Relaxed structures from a DFT study of interstitial B in InAl3P4 (P-43m)

They can include metastable forms and reference structures, such as a clean host or a free molecule. Learned potentials proposed many of the starting structures, and made any amorphous part.

A periodic cell (Al18BIn6P24, charge +3), relaxed in r2SCAN:
49
Lattice="-5.5794 -5.5794 5.5794 -5.5794 5.5794 5.5794 -5.5794 0 -11.1589" pbc="T T T"
P -7.025 -1.428 -9.675
P -7.085 1.417 -7.004
Al -8.364 -2.799 -5.704
In -5.531 0.035 -5.62
Al -8.402 2.785 -5.587
P -9.729 1.465 -4.146
P -9.579 -4.011 -3.996
P -7.147 -1.576 -4.01
Al -11.299 -2.797 -2.787
B -8.36 -2.803 -2.79
Al -2.769 -0.001 -2.755
Al -8.374 0.124 -2.79
Al -11.162 2.784 -2.813
Al -5.583 2.784 -2.768
P -7.165 -4.011 -1.584
P -9.595 -1.581 -1.572
P -15.269 -1.431 -1.455
P -12.595 1.419 -1.506
P -4.094 -1.447 -1.435
P -7.016 1.463 -1.434
P -9.724 4.067 -1.429
In -11.203 0.035 0.035
In -5.574 -0.011 0.007
Al -8.34 2.785 0.008
Al -8.381 -2.797 0.127
P -12.594 -1.509 1.425
P -9.658 1.419 1.426
P -7.051 4.153 1.45
P -9.727 -4.161 1.51
P -7.027 -1.447 1.472
P -4.141 1.465 1.457
Al -5.584 -2.783 2.791
Al -13.952 -0.131 2.788
Al -8.339 0.005 2.804
Al -2.824 0.004 2.775
Al -11.025 2.783 2.786
Al -5.582 2.801 2.788
P -7.04 -4.081 4.141
P -4.135 -1.45 4.105
P -9.713 -1.433 4.093
P -7.024 1.466 4.123
In -5.648 5.536 5.516
Al -8.408 -2.78 5.587
In -11.085 -0.045 5.639
In -5.587 -0.01 5.566
Al -8.334 2.8 5.574
P -7.067 -1.443 7.012
P -9.704 1.5 7.021
Al -8.392 0 8.336

A periodic cell (Al18BIn6P24, charge +1), relaxed in r2SCAN:
49
Lattice="-5.5794 -5.5794 5.5794 -5.5794 5.5794 5.5794 -5.5794 0 -11.1589" pbc="T T T"
P -7.066 -1.432 -9.649
P -9.771 -1.546 -6.949
P -7.344 1.297 -6.875
In -5.486 0.048 -5.654
Al -8.231 -2.76 -5.597
In -11.19 -0.023 -5.539
Al -8.532 2.801 -5.497
In -11.183 -5.451 -5.423
P -6.913 -1.419 -4.176
P -9.47 -4.065 -4.026
P -9.764 1.414 -4.045
Al -8.214 0.049 -2.855
Al -12.114 -2.777 -2.792
B -10.106 -2.788 -2.786
Al -2.784 -0.013 -2.787
Al -11.183 2.8 -2.764
P -9.421 -1.538 -1.543
P -4.111 -1.469 -1.473
P -12.596 1.413 -1.469
P -6.979 1.489 -1.474
P -9.654 4.136 -1.515
In -11.081 -0.118 -0.137
Al -8.196 -2.839 0.031
In -5.579 -0.02 -0.025
Al -8.353 2.793 -0.028
P -9.64 -4.109 1.419
P -12.577 -1.506 1.363
P -9.69 1.408 1.365
P -7.013 -1.421 1.487
P -4.192 1.453 1.487
P -7.042 4.123 1.452
Al -11.136 -2.797 2.717
Al -11.097 2.765 2.737
Al -5.655 -2.79 2.842
Al -13.77 -0.056 2.8
Al -2.96 -0.098 2.81
Al -8.374 0.023 2.775
Al -5.633 2.811 2.836
P -9.752 -1.438 4.043
P -12.502 1.431 4.114
P -7.086 -4.125 4.174
P -7.059 1.451 4.159
P -4.221 4.194 4.21
Al -8.538 -2.811 5.507
In -11.117 -0.031 5.604
Al -8.375 2.811 5.6
P -7.403 -1.286 6.901
P -9.784 1.536 7.048
Al -8.541 0.107 8.423

A periodic cell (Al18BIn6P24, charge -1), relaxed in r2SCAN with forces of up to 0.13 eV/Å left:
49
Lattice="-5.5794 -5.5794 5.5794 -5.5794 5.5794 5.5794 -5.5794 0 -11.1589" pbc="T T T"
P -7.088 -1.436 -9.646
P -9.796 -1.591 -6.935
P -7.549 1.278 -6.905
In -5.132 0.689 -6.274
Al -8.227 -2.741 -5.505
In -11.186 -0.031 -5.532
Al -8.565 2.805 -5.494
In -11.166 -5.413 -5.37
P -6.795 -1.299 -4.325
P -9.469 -4.048 -3.965
P -9.782 1.417 -4.034
Al -8.2 -0.024 -2.916
Al -2.815 -0.031 -2.782
Al -12.001 -2.863 -2.718
Al -11.205 2.786 -2.735
B -10.06 -3.201 -2.315
P -9.384 -1.554 -1.551
P -6.959 -4.14 -1.489
P -4.145 -1.484 -1.465
P -7.023 1.485 -1.498
P -9.644 4.122 -1.547
P -12.621 1.412 -1.431
In -11.02 -0.129 -0.182
Al -8.211 -2.789 0.045
In -5.618 0 -0.045
Al -8.389 2.794 -0.036
P -12.521 -1.548 1.311
P -9.704 1.408 1.383
P -7.056 4.127 1.444
P -9.616 -4.099 1.453
P -6.985 -1.41 1.527
P -4.231 1.454 1.474
Al -11.133 -2.827 2.72
Al -13.763 -0.096 2.717
Al -11.178 2.812 2.678
Al -3.04 -0.137 2.791
Al -8.386 0.019 2.788
Al -5.652 2.819 2.842
Al -5.673 -2.818 2.875
P -9.755 -1.446 4.073
P -7.117 -4.151 4.201
P -7.073 1.45 4.176
P -4.262 4.211 4.224
Al -8.523 -2.796 5.551
In -11.145 0.001 5.58
Al -8.402 2.808 5.612
P -7.326 -1.338 6.968
P -9.787 1.509 7.071
Al -8.519 0.075 8.44

A periodic cell (Al18BIn6P24, atomic moments summing to 0.3 μB), relaxed in r2SCAN with forces of up to 0.18 eV/Å left:
49
Lattice="-5.5794 -5.5794 5.5794 -5.5794 5.5794 5.5794 -5.5794 0 -11.1589" pbc="T T T"
P -7.035 1.371 -6.973
Al -8.349 -2.82 -6.423
In -11.044 -0.096 -5.586
Al -8.325 2.763 -5.571
In -5.707 -0.174 -5.44
B -8.288 -2.825 -4.447
P -12.526 -1.59 -4.206
P -12.459 4.18 -4.175
P -9.604 1.386 -4.147
P -4.179 1.362 -4.084
P -9.576 -4.083 -3.844
P -7.089 -1.541 -3.754
Al -11.035 2.768 -2.89
Al -2.76 -0.031 -2.756
Al -5.589 2.758 -2.766
Al -11.175 -2.823 -2.667
Al -8.399 0.021 -2.603
P -12.462 1.27 -1.77
P -15.203 -1.466 -1.464
P -4.04 -1.465 -1.363
P -7.032 1.486 -1.36
P -7.036 -4.187 -1.334
P -9.788 -1.439 -1.335
P -9.746 4.025 -1.342
Al -8.457 -2.848 0.027
In -5.566 -0.022 0.024
In -16.522 0.125 0.019
In -11.245 0.066 0.107
Al -8.369 2.763 0.107
P -7.1 -1.477 1.399
P -4.09 1.504 1.386
P -12.645 -1.471 1.521
P -9.723 1.455 1.549
P -7.005 4.093 1.519
Al -5.62 -2.834 2.619
Al -2.709 0.073 2.642
Al -8.349 -0.017 2.808
Al -5.528 2.766 2.821
Al -13.951 -0.097 2.972
Al -11.106 2.742 2.992
P -4.21 -1.346 3.755
P -6.942 -4.153 4.083
P -9.68 -1.484 4.102
P -6.957 1.396 4.144
Al -8.315 -2.828 5.485
In -11.125 -0.077 5.612
Al -8.239 2.783 5.59
P -9.631 1.417 6.983
Al -8.316 -0.142 8.207

A periodic cell (Al18BIn6P24, charge +2, atomic moments summing to 0.5 μB), relaxed in r2SCAN:
49
Lattice="-5.5794 -5.5794 5.5794 -5.5794 5.5794 5.5794 -5.5794 0 -11.1589" pbc="T T T"
P -7.023 -1.425 -9.687
P -7.086 1.409 -6.997
Al -8.355 -2.803 -5.696
In -5.574 -0.006 -5.569
Al -8.4 2.791 -5.591
P -9.735 1.472 -4.15
P -9.588 -4.022 -4.009
P -7.14 -1.561 -4.018
Al -11.285 -2.809 -2.776
B -8.36 -2.802 -2.793
Al -8.371 0.124 -2.79
Al -11.169 2.79 -2.808
Al -5.575 2.792 -2.771
Al -2.763 -0.004 -2.748
P -7.154 -4.02 -1.572
P -9.599 -1.564 -1.566
P -12.597 1.415 -1.51
P -4.098 -1.451 -1.434
P -15.28 -1.424 -1.449
P -7.008 1.472 -1.429
P -9.73 4.069 -1.422
In -11.16 -0.012 -0.021
In -5.572 -0.011 0.013
Al -8.342 2.79 0.014
Al -8.39 -2.803 0.116
P -12.588 -1.505 1.419
P -9.661 1.408 1.417
P -7.043 4.16 1.446
P -9.725 -4.162 1.513
P -7.029 -1.452 1.476
P -4.139 1.47 1.46
Al -5.584 -2.796 2.79
Al -13.951 -0.129 2.79
Al -8.344 0.002 2.807
Al -2.821 0.001 2.772
Al -11.035 2.774 2.776
Al -5.582 2.817 2.789
P -4.136 -1.453 4.101
P -9.718 -1.428 4.108
P -7.024 1.471 4.118
P -7.028 -4.098 4.151
In -5.583 -5.565 5.583
Al -8.405 -2.782 5.579
In -11.154 0.016 5.574
In -5.59 -0.01 5.563
Al -8.336 2.798 5.582
P -7.062 -1.451 7.013
P -9.714 1.482 7.012
Al -8.399 -0.006 8.329

A periodic cell (Al18BIn6P24, charge -3), relaxed in r2SCAN with forces of up to 0.12 eV/Å left:
49
Lattice="-5.5794 -5.5794 5.5794 -5.5794 5.5794 5.5794 -5.5794 0 -11.1589" pbc="T T T"
P -9.8 -1.589 -6.907
P -7.559 1.331 -6.864
In -5.114 0.792 -6.397
Al -8.15 -2.711 -5.513
In -11.22 -0.047 -5.487
Al -8.617 2.85 -5.513
In -11.456 -5.059 -5.02
P -6.75 -1.267 -4.3
P -9.261 -4.033 -3.989
P -9.774 1.414 -4.032
Al -12.053 -3.195 -3.083
Al -8.199 -0.03 -2.912
Al -2.823 -0.04 -2.839
Al -11.202 2.757 -2.749
B -10.07 -3.16 -2.454
P -9.401 -1.569 -1.574
P -4.127 -1.494 -1.469
P -7.006 1.478 -1.498
P -9.653 4.132 -1.549
P -12.607 1.409 -1.433
In -11.045 -0.166 -0.202
Al -8.395 2.787 -0.051
Al -8.197 -2.777 0.025
In -5.581 0.017 -0.032
P -12.518 -1.572 1.321
P -9.63 -4.103 1.397
P -9.714 1.392 1.371
P -7.052 4.087 1.437
P -1.539 -1.522 1.529
P -6.977 -1.4 1.512
P -4.209 1.455 1.501
Al -11.112 -2.835 2.712
Al -13.711 -0.104 2.733
Al -11.183 2.804 2.685
Al -2.987 -0.128 2.83
Al -8.39 0.006 2.785
Al -5.672 -2.816 2.876
Al -5.612 2.841 2.892
P -7.146 -4.155 4.098
P -9.728 -1.479 4.085
P -12.499 1.421 4.127
P -7.073 1.433 4.163
P -4.383 4.307 4.337
Al -8.433 -2.828 5.596
In -11.117 -0.034 5.598
Al -8.403 2.76 5.625
P -7.369 -1.292 7.018
P -9.807 1.496 7.093
Al -8.574 0.061 8.508

A periodic cell (Al18BIn6P24, charge -2, atomic moments summing to 0.3 μB), relaxed in r2SCAN with forces of up to 0.12 eV/Å left:
49
Lattice="-5.5794 -5.5794 5.5794 -5.5794 5.5794 5.5794 -5.5794 0 -11.1589" pbc="T T T"
P -7.105 -1.471 -9.629
P -9.807 -1.592 -6.913
P -7.554 1.303 -6.885
In -5.119 0.755 -6.345
Al -8.184 -2.722 -5.515
In -11.212 -0.038 -5.503
Al -8.587 2.828 -5.508
In -11.272 -5.246 -5.203
P -6.775 -1.283 -4.308
P -9.333 -4.041 -3.965
P -9.78 1.419 -4.035
Al -12.032 -3.132 -3.014
Al -8.205 -0.026 -2.912
Al -2.817 -0.035 -2.801
Al -11.201 2.774 -2.74
B -10.078 -3.167 -2.401
P -9.4 -1.562 -1.566
P -4.138 -1.487 -1.463
P -7.012 1.481 -1.497
P -9.647 4.129 -1.541
P -12.612 1.411 -1.432
In -11.032 -0.149 -0.197
Al -8.207 -2.778 0.034
In -5.598 0.013 -0.03
Al -8.39 2.789 -0.04
P -12.515 -1.563 1.312
P -9.618 -4.105 1.425
P -9.71 1.401 1.379
P -7.054 4.109 1.445
P -6.983 -1.404 1.522
P -4.22 1.461 1.496
Al -11.122 -2.835 2.71
Al -13.722 -0.117 2.734
Al -11.181 2.808 2.685
Al -3.021 -0.134 2.825
Al -8.39 0.015 2.788
Al -5.676 -2.816 2.88
Al -5.632 2.837 2.874
P -9.753 -1.458 4.073
P -12.519 1.43 4.115
P -7.138 -4.143 4.164
P -7.075 1.447 4.17
P -4.328 4.274 4.297
Al -8.495 -2.793 5.572
In -11.13 -0.012 5.595
Al -8.402 2.789 5.622
P -7.356 -1.314 6.992
P -9.796 1.507 7.087
Al -8.544 0.066 8.477

A periodic cell (Al18BIn6P24, charge +3), relaxed in r2SCAN with forces of up to 0.20 eV/Å left:
49
Lattice="-5.5794 -5.5794 5.5794 -5.5794 5.5794 5.5794 -5.5794 0 -11.1589" pbc="T T T"
P -7.086 1.415 -7.068
Al -8.295 -2.741 -5.661
In -5.522 0.04 -5.677
Al -8.424 2.736 -5.632
P -6.966 -1.416 -4.233
P -9.73 1.416 -4.163
P -9.607 -4.032 -4.005
Al -11.384 -2.786 -2.852
Al -8.299 0.021 -2.909
Al -2.808 -0.026 -2.786
Al -11.168 2.745 -2.836
Al -5.598 2.738 -2.796
B -8.768 -3.186 -2.436
P -7.209 -4.036 -1.604
P -9.614 -1.625 -1.594
P -4.14 -1.483 -1.474
P -12.627 1.404 -1.517
P -7.048 1.413 -1.476
P -9.726 4.054 -1.488
In -11.252 0.022 0.03
In -5.578 -0.015 -0.025
Al -8.378 2.748 -0.045
Al -8.362 -2.788 0.172
P -12.602 -1.565 1.375
P -9.7 1.405 1.403
P -4.154 1.449 1.433
P -7.099 4.103 1.429
P -9.717 -4.159 1.468
P -7.012 -1.43 1.479
Al -13.952 -0.212 2.731
Al -11.112 2.841 2.673
Al -5.595 -2.803 2.79
Al -8.376 0 2.783
Al -2.842 -0.019 2.757
Al -5.612 2.773 2.759
P -7.069 -4.107 4.12
P -9.75 -1.453 4.064
P -4.134 -1.486 4.104
P -7.054 1.452 4.098
P -4.138 4.123 4.101
In -5.592 -0.012 5.519
Al -8.383 2.768 5.543
In -5.724 5.46 5.479
Al -8.434 -2.792 5.559
In -11.117 -0.114 5.652
P -7.105 -1.415 6.955
P -9.751 1.474 6.995
P -7.069 4.095 7.048
Al -8.427 -0.005 8.32

A periodic cell (Al18BIn6P24, charge +2, atomic moments summing to 0.4 μB), relaxed in r2SCAN with forces of up to 0.13 eV/Å left:
49
Lattice="-5.5794 -5.5794 5.5794 -5.5794 5.5794 5.5794 -5.5794 0 -11.1589" pbc="T T T"
Al -8.366 0.009 -8.32
P -7.041 1.492 -6.983
Al -8.384 -2.788 -5.584
In -11.153 0.005 -5.576
Al -8.425 2.82 -5.567
In -5.658 -0.036 -5.541
P -9.759 -4.101 -4.149
P -7.069 -1.467 -4.077
P -12.598 -1.418 -4.083
P -9.729 1.478 -4.11
Al -11.167 -2.782 -2.765
Al -2.808 -0.134 -2.784
Al -13.954 0.026 -2.774
Al -8.41 0.011 -2.787
Al -11.183 2.81 -2.775
Al -5.75 2.801 -2.8
P -7.023 -4.165 -1.485
P -9.702 -1.46 -1.454
P -4.142 -1.496 -1.449
P -12.625 1.469 -1.446
P -7.08 1.454 -1.447
P -9.726 4.17 -1.432
Al -8.287 -2.732 -0.052
In -5.53 0.058 -0.051
In -11.16 0.002 -0.019
In -0.051 -0.037 0.044
Al -8.416 2.789 -0.012
P -12.663 -1.409 1.428
P -6.974 -1.403 1.391
P -9.717 1.453 1.44
P -7.033 4.07 1.436
P -1.514 -1.454 1.47
P -4.126 1.449 1.499
P -9.596 -3.999 1.559
Al -5.531 -2.734 2.702
Al -8.298 0.048 2.709
Al -14 0.02 2.771
Al -11.163 2.765 2.779
Al -5.584 2.783 2.814
B -8.91 -3.332 3.303
P -7.155 -3.997 4.003
P -9.58 -1.57 3.995
P -4.127 -1.456 4.126
P -7.027 1.45 4.128
In -11.198 -0.045 5.584
Al -8.37 2.767 5.569
Al -8.367 -2.779 5.737
P -9.7 1.413 6.988
P -9.748 -1.41 9.692

A periodic cell (Al18BIn6P24, atomic moments summing to 0.3 μB), relaxed in r2SCAN with forces of up to 0.27 eV/Å left:
49
Lattice="-5.5794 -5.5794 5.5794 -5.5794 5.5794 5.5794 -5.5794 0 -11.1589" pbc="T T T"
Al -8.277 0.012 -8.334
P -9.662 -1.379 -7.013
P -6.986 1.476 -6.959
Al -8.384 -2.761 -5.572
Al -8.395 2.819 -5.559
In -11.143 0.003 -5.527
In -5.47 0.089 -5.437
P -9.819 -4.1 -4.196
P -7.01 -1.456 -4.119
P -12.64 -1.381 -4.056
P -9.703 1.491 -4.103
Al -11.191 -2.761 -2.787
Al -8.358 0.013 -2.84
Al -11.171 2.816 -2.772
Al -2.8 -0.845 -2.74
Al -13.997 0.002 -2.708
P -9.726 -1.385 -1.525
P -6.995 1.443 -1.54
P -7.186 -4.146 -1.431
P -12.649 1.49 -1.448
P -9.732 4.135 -1.408
P -4.278 -1.817 -1.281
In -5.477 0.063 -0.084
Al -8.39 2.669 -0.082
Al -8.366 -2.616 -0.047
In -11.197 0.006 -0.034
P -6.906 3.814 1.341
P -12.705 -1.356 1.447
P -6.999 -1.331 1.409
P -9.739 1.431 1.435
P -4.012 1.42 1.446
P -9.679 -3.784 1.504
B -8.499 -4.445 2.819
Al -11.232 -2.609 2.807
Al -5.557 -2.629 2.779
Al -14.092 0.026 2.765
Al -8.382 0.023 2.794
Al -11.269 2.65 2.787
Al -5.495 2.645 2.805
P -7.164 -3.827 4.027
P -4.181 4.109 4.143
P -9.765 -1.334 4.173
P -7.026 1.423 4.163
In -5.748 -5.506 5.433
Al -8.411 -2.638 5.632
In -11.271 0.068 5.649
Al -8.371 2.639 5.711
P -7.034 4.123 7.016
P -9.778 1.423 7.152

A periodic cell (Al18BIn6P24, charge -1), relaxed in r2SCAN with forces of up to 0.19 eV/Å left:
49
Lattice="-5.5794 -5.5794 5.5794 -5.5794 5.5794 5.5794 -5.5794 0 -11.1589" pbc="T T T"
P -7.032 -1.403 -9.563
Al -8.403 -0.019 -8.25
P -7.043 1.453 -6.996
Al -8.38 -2.835 -5.565
In -5.616 -0.088 -5.623
Al -8.419 2.701 -5.501
In -11.135 5.481 -5.544
P -9.867 1.312 -4.256
P -4.148 1.324 -4.152
P -9.688 -4.17 -4.115
P -7.117 -1.429 -4.121
Al -11.148 -2.834 -2.787
Al -5.659 -2.687 -2.772
Al -2.77 -0.053 -2.781
Al -13.814 -0.033 -2.794
Al -8.498 0.04 -2.84
Al -5.586 2.636 -2.784
Al -11.104 2.707 -2.832
P -9.69 4.127 -1.521
P -9.681 -1.519 -1.438
P -15.154 -1.413 -1.431
P -4.188 -1.418 -1.387
P -12.55 1.427 -1.415
P -7.1 1.389 -1.428
Al -8.345 2.87 -0.063
Al -8.378 -2.938 -0.017
In -11.13 -0.082 0.042
In -5.765 -0.104 0.134
P -9.82 1.68 1.361
P -6.954 4.159 1.383
P -12.591 -1.538 1.494
P -7.076 -1.785 1.56
P -4.228 1.328 1.558
Al -5.486 -3.018 2.765
Al -13.91 -0.027 2.76
Al -5.46 2.94 2.78
Al -8.314 0.822 2.876
B -7.934 -1.132 3.176
P -9.561 -1.761 4.065
P -4.126 -1.581 4.101
P -12.557 1.396 4.09
P -7.003 -4.246 4.164
P -6.881 1.919 4.303
In -6.305 -0.524 4.842
In -10.985 -0.096 5.414
Al -8.405 -3.02 5.685
Al -8.393 2.948 5.717
P -7.054 -1.578 7.027
P -9.584 1.327 6.972

A periodic cell (Al18BIn6P24, charge -1), relaxed in r2SCAN:
49
Lattice="-5.5794 -5.5794 5.5794 -5.5794 5.5794 5.5794 -5.5794 0 -11.1589" pbc="T T T"
Al -8.319 -0.01 -8.384
P -6.982 1.377 -6.987
P -9.658 4.062 -7.033
Al -8.528 -2.874 -5.716
In -11.118 -0.067 -5.603
Al -8.316 2.742 -5.566
In -5.546 -0.176 -5.479
P -7.347 -1.512 -4.277
P -9.728 -4.177 -4.091
P -12.59 -1.505 -4.137
P -9.712 1.426 -4.133
P -12.537 4.087 -4.072
Al -2.61 -0.012 -2.856
Al -13.926 -0.062 -2.794
Al -8.431 -0.043 -2.77
Al -5.571 2.741 -2.789
Al -11.163 -2.8 -2.726
Al -11.151 2.717 -2.739
P -7.008 1.371 -1.483
P -7.172 -4.27 -1.4
P -12.626 1.382 -1.441
P -9.685 3.962 -1.392
P -9.786 -1.378 -1.342
P -3.737 -1.42 -1.32
In -5.532 -0.107 -0.087
Al -8.434 -2.797 0
Al -8.389 2.59 0.128
In -11.062 0.251 0.278
P -7.056 -1.466 1.388
P -4.07 1.394 1.388
P -6.896 4.059 1.394
P -9.687 -4.182 1.474
P -12.59 -1.479 1.464
B -9.594 1.549 1.604
P -9.827 3.393 2.28
Al -11.76 2.314 2.356
Al -5.573 -2.779 2.677
Al -8.443 0.106 2.668
Al -14.03 -0.152 2.821
Al -5.504 2.731 2.762
P -9.629 -1.493 4.044
P -4.153 -1.47 3.999
P -6.926 -4.107 4.083
P -6.965 1.385 4.089
Al -8.321 -2.821 5.524
In -11.065 -0.062 5.503
In -5.562 5.527 5.56
Al -8.178 2.677 5.65
P -9.66 1.409 7.002

A periodic cell (Al18BIn6P24, charge +3), relaxed in r2SCAN with forces of up to 0.14 eV/Å left:
49
Lattice="-5.5794 -5.5794 5.5794 -5.5794 5.5794 5.5794 -5.5794 0 -11.1589" pbc="T T T"
Al -8.382 -0.002 -8.331
P -9.713 -1.461 -7.021
P -7.061 1.497 -7.007
Al -8.375 -2.785 -5.581
In -5.72 -0.094 -5.643
In -11.146 0.01 -5.572
Al -8.428 2.808 -5.566
In -11.107 5.489 -5.473
P -9.745 -4.079 -4.129
P -7.062 -1.462 -4.073
P -12.585 -1.403 -4.071
P -9.726 1.472 -4.108
Al -11.17 -2.775 -2.758
Al -2.786 -0.193 -2.808
Al -13.949 0.023 -2.763
Al -8.413 0.003 -2.785
Al -11.184 2.797 -2.783
Al -5.804 2.817 -2.811
P -7.043 -4.15 -1.482
P -9.709 -1.462 -1.439
P -4.141 -1.503 -1.448
P -7.086 1.441 -1.448
P -12.629 1.475 -1.447
P -9.712 4.151 -1.445
In -5.523 0.06 -0.061
Al -8.29 -2.718 -0.046
In -11.166 0.013 -0.024
Al -8.423 2.763 -0.014
P -12.679 -1.394 1.41
P -6.965 -1.395 1.388
P -7.016 4.038 1.41
P -1.511 -1.451 1.466
P -9.725 1.439 1.455
P -4.134 1.441 1.5
P -9.607 -4.015 1.612
Al -5.527 -2.719 2.709
Al -8.295 0.047 2.71
Al -13.999 0.019 2.773
Al -11.162 2.771 2.781
Al -5.592 2.761 2.817
B -8.763 -3.159 3.159
P -7.207 -4.009 4.006
P -9.608 -1.601 4.018
P -7.039 1.438 4.14
In -11.247 0.046 5.642
Al -8.37 2.771 5.572
Al -8.359 -2.765 5.784
P -9.693 1.427 7.016
P -9.742 -1.431 9.677

A periodic cell (Al18BIn6P24, charge -3), relaxed in r2SCAN with forces of up to 0.13 eV/Å left:
49
Lattice="-5.5794 -5.5794 5.5794 -5.5794 5.5794 5.5794 -5.5794 0 -11.1589" pbc="T T T"
P -7.043 -1.417 -9.569
Al -8.414 -0.043 -8.235
P -7.033 1.433 -6.998
Al -8.387 -2.813 -5.558
In -5.602 -0.122 -5.635
Al -8.388 2.705 -5.495
In -11.119 5.442 -5.544
P -9.841 1.328 -4.237
P -4.154 1.291 -4.16
P -9.699 -4.168 -4.127
P -7.106 -1.435 -4.11
Al -11.154 -2.827 -2.79
Al -5.624 -2.744 -2.757
Al -2.732 -0.099 -2.814
Al -13.81 -0.04 -2.764
Al -8.499 0.025 -2.828
Al -5.592 2.562 -2.769
Al -11.108 2.717 -2.829
P -7.062 -4.151 -1.496
P -9.675 4.118 -1.546
P -9.716 -1.505 -1.425
P -15.135 -1.442 -1.429
P -4.188 -1.415 -1.377
P -12.552 1.439 -1.399
P -7.119 1.367 -1.414
Al -8.403 -2.935 -0.005
Al -8.28 2.925 -0.042
In -11.103 -0.019 0.077
In -5.772 -0.107 0.155
P -9.765 1.741 1.317
P -6.85 4.28 1.272
P -12.562 -1.529 1.509
P -7.093 -1.788 1.575
P -4.237 1.309 1.595
Al -5.503 2.978 2.729
Al -5.505 -3.028 2.793
Al -13.921 -0.015 2.755
B -8.043 -1.125 3.139
Al -8.668 0.851 3.177
P -9.547 -1.96 4.076
P -4.157 -1.563 4.135
P -6.987 -4.29 4.182
P -6.865 1.93 4.262
In -6.4 -0.522 4.774
In -10.609 0.206 5.043
Al -8.396 -3.102 5.715
Al -8.401 2.876 5.693
P -7.059 -1.581 7.022
P -9.578 1.343 7.074

A periodic cell (Al18BIn6P24, charge -2, atomic moments summing to 0.3 μB), relaxed in r2SCAN with forces of up to 0.14 eV/Å left:
49
Lattice="-5.5794 -5.5794 5.5794 -5.5794 5.5794 5.5794 -5.5794 0 -11.1589" pbc="T T T"
Al -8.243 0.031 -8.317
P -9.636 -1.348 -7.009
P -9.681 4.075 -7.012
P -6.927 1.463 -6.934
Al -8.355 2.799 -5.556
Al -8.446 -2.809 -5.549
In -11.168 -0.004 -5.55
In -5.425 0.048 -5.403
P -9.926 -4.2 -4.295
P -7.036 -1.482 -4.133
P -9.704 1.482 -4.107
P -12.62 4.084 -4.053
P -12.629 -1.353 -4.022
Al -11.154 -2.804 -2.828
Al -8.353 0.006 -2.849
Al -14.005 0.019 -2.693
Al -11.175 2.792 -2.74
Al -2.461 -0.814 -2.387
P -6.995 1.443 -1.556
P -7.228 -4.152 -1.458
P -9.725 -1.397 -1.534
P -12.653 1.48 -1.418
P -9.719 4.109 -1.412
P -4.304 -1.801 -1.34
In -5.44 0.075 -0.12
Al -8.37 2.67 -0.072
Al -8.37 -2.625 -0.044
In -11.204 -0.022 -0.03
P -6.943 3.828 1.336
P -6.995 -1.29 1.365
P -9.746 1.418 1.429
P -3.995 1.434 1.442
P -9.637 -3.816 1.543
P -12.701 -1.37 1.47
Al -14.155 0.047 2.72
Al -11.208 -2.614 2.815
Al -5.54 -2.55 2.759
Al -8.373 0.019 2.805
Al -11.286 2.646 2.787
Al -5.498 2.698 2.795
B -8.421 -4.417 2.86
P -7.146 -3.606 4.035
P -9.799 -1.289 4.193
P -7.027 1.448 4.159
In -6.129 5.343 5.068
Al -8.419 -2.562 5.65
In -11.33 0.084 5.676
Al -8.384 2.71 5.684
P -9.788 1.443 7.146

A periodic cell (Al18BIn6P24, charge +3), relaxed in r2SCAN with forces of up to 0.24 eV/Å left:
49
Lattice="-5.5794 -5.5794 5.5794 -5.5794 5.5794 5.5794 -5.5794 0 -11.1589" pbc="T T T"
P -7.015 1.405 -7.057
P -9.685 -1.455 -7.014
P -9.693 4.1 -7.018
Al -8.396 -2.833 -5.574
Al -8.312 2.799 -5.639
In -11.152 5.552 -5.581
In -5.648 0.032 -5.496
P -9.711 -4.157 -4.121
P -7.005 -1.551 -4.141
P -12.609 -1.474 -4.064
P -9.575 1.549 -3.965
Al -11.139 -2.827 -2.787
Al -8.358 -0.183 -2.777
Al -11.329 2.772 -2.779
Al -2.758 -0.008 -2.747
B -8.557 2.584 -2.577
P -7.167 1.549 -1.56
P -4.133 -1.458 -1.467
P -9.588 3.97 -1.549
P -7.012 -4.159 -1.42
P -9.711 -1.525 -1.418
P -12.646 1.403 -1.416
Al -8.342 -2.826 0.011
In -11.121 -0.002 -0.007
In -5.49 -0.104 0.114
Al -8.359 2.772 0.185
P -1.489 -1.443 1.443
P -9.658 -4.178 1.452
P -12.607 -1.503 1.483
P -7.059 -1.465 1.475
P -9.711 1.405 1.516
P -4.129 1.478 1.466
P -7.005 4.131 1.508
Al -11.057 -2.781 2.766
Al -5.579 -2.806 2.809
Al -8.356 -0.021 2.838
Al -2.81 -0.012 2.785
Al -13.897 0.051 2.763
Al -11.152 2.745 2.832
Al -5.572 2.781 2.824
P -7.02 -4.131 4.149
P -9.679 -1.476 4.156
P -7.036 1.474 4.16
In -5.684 -0.108 5.52
Al -8.343 -2.805 5.593
In -11.134 -0.026 5.608
Al -8.399 2.78 5.608
P -9.706 1.447 7.06
Al -8.392 -0.016 8.383

A periodic cell (Al18BIn6P24, charge +3), relaxed in r2SCAN with forces of up to 0.24 eV/Å left:
49
Lattice="-5.5794 -5.5794 5.5794 -5.5794 5.5794 5.5794 -5.5794 0 -11.1589" pbc="T T T"
In -5.626 0.038 -11.096
Al -8.334 -0.194 -8.382
B -8.706 2.414 -8.018
P -7.166 1.563 -7.148
P -9.576 3.971 -7.143
P -9.689 -1.509 -7.024
Al -8.337 -2.813 -5.583
In -11.068 0.051 -5.632
In -5.486 -0.101 -5.468
Al -8.327 2.809 -5.381
P -12.517 -1.401 -4.182
P -12.564 4.038 -4.165
P -9.658 -4.159 -4.137
P -7.058 -1.455 -4.113
P -9.678 1.439 -4.077
Al -11.071 -2.723 -2.867
Al -13.848 0.044 -2.859
Al -5.573 -2.787 -2.782
Al -8.35 -0.006 -2.75
Al -2.812 0.015 -2.799
Al -11.14 2.756 -2.762
P -9.707 4.14 -1.482
P -7.013 -4.108 -1.442
P -9.679 -1.465 -1.438
P -4.102 -1.438 -1.438
P -12.586 1.435 -1.436
P -7.032 1.493 -1.424
In -5.694 -0.106 -0.066
Al -8.343 -2.791 0.002
In -11.117 0.003 0.01
Al -8.398 2.802 0.019
P -7.072 4.182 1.417
P -9.713 -4.082 1.456
P -7.032 -1.468 1.513
P -12.554 -1.412 1.511
P -9.696 1.465 1.473
P -4.001 1.565 1.62
Al -11.139 -2.779 2.828
Al -5.555 -2.816 2.79
Al -13.911 0.018 2.822
Al -8.383 -0.001 2.799
Al -5.78 2.815 2.778
P -7.015 -4.159 4.105
P -9.678 -1.466 4.147
P -7.055 1.431 4.142
Al -8.262 -2.725 5.542
In -11.134 0.008 5.562
Al -8.391 2.756 5.574
P -9.696 1.436 7.041
